Computed values

Compound; Symmetry; Functional; r2SCAN superconducting critical temperature from the anisotropic Eliashberg equations [K]
Ca-Mg-Al compound CaMgAl4; F-43m; anisotropic Eliashberg theory in r2SCAN; 1.9
Ca-Tl compound Ca3Tl4; R-3; anisotropic Eliashberg theory in r2SCAN; 1.2
HoHfB4 (holmium hafnium boride); P6/mmm; anisotropic Eliashberg theory in r2SCAN; 0.0
MgPt7; Fm-3m; anisotropic Eliashberg theory in r2SCAN; 0.7
Hf5C4O; C2/m; anisotropic Eliashberg theory in r2SCAN; 1.3
rock salt scandium monocarbide; -; anisotropic Eliashberg theory in r2SCAN; 8.1
ScZr4N4; I4/m; anisotropic Eliashberg theory in r2SCAN; 13.1
Pr-Pd-Pt-Al compound Pr3PdPt2Al3; P-62m; anisotropic Eliashberg theory in r2SCAN; 1.4